First-principles data

SnGe<sub>2</sub>C<sub>3</sub>Si<sub>2</sub> (P1, triclinic), -2.4% biaxial strain in the (001) plane
functional: HSE06
calculated lowest direct bandgap: 0.704 eV
strain energy per atom: 15.05 meV per atom
direction-averaged in-plane stress σ<sub>ip</sub> (positive for tension): -7.256 GPa

Mg<sub>2</sub>Pd<sub>5</sub>Ag<sub>3</sub>Au<sub>2</sub> (Cm, monoclinic), at 5 GPa
functional: r2SCAN
unit-cell edge length a: 11.87 Å
unit-cell edge length b: 4.005 Å
lattice constant c: 8.790 Å
crystal density: 11.54 g cm⁻³
nearest-neighbor distance averaged over all atoms: 2.756 Å
shortest bond length from Au to its first coordination sphere: 2.753 Å

Co<sub>2</sub>NiSn (P4/mmm, tetragonal), on the lattice of Co2NiGa
functional: HSE06
N(E) within ~0.2 eV of E<sub>F</sub>: 0.306 states/eV per atom
spin polarization ratio near the Fermi energy: -0.54 %
highest spin magnetic moment among all atomic sites: 1.837 μ_B

cubic perovskite TlNiF<sub>3</sub>, +2% biaxial strain in the (110) plane, other dimensions held
functional: r2SCAN
net magnetic moment μ: 0.00 Bohr magnetons per atom
measured: unstrained TlNiF3 (6H, P63/mmc): saturation moment per atom = 0.084 μB (77 K)